Simulation summary

ordered Cd0.5Zn0.5Se (space group P3m1) was studied in PET-MAD-S 1.6 (machine-learned potential), where its frequency of the lowest Γ-point optical mode (negative values denote imaginary frequencies) equals 43.93 1/cm.
LiAgF2 (lithium silver fluoride) (space group Cm) was studied in PET-MAD-S 1.6 (machine-learned potential), where its frequency of the lowest Γ-point optical mode (negative values denote imaginary frequencies) equals 32.32 1/cm.
Within DFT (PBEsol), SrCaAsCl (space group Pmmm) is found to have a frequency of the lowest Γ-point optical mode (negative values denote imaginary frequencies) of 55.20 1/cm.
Zr2TiSe6 (zirconium titanium selenide) (space group P-3m1) was studied in MACE-MPA-0 (machine-learned potential), where its frequency of the lowest Γ-point optical mode (negative values denote imaginary frequencies) equals 33.87 1/cm.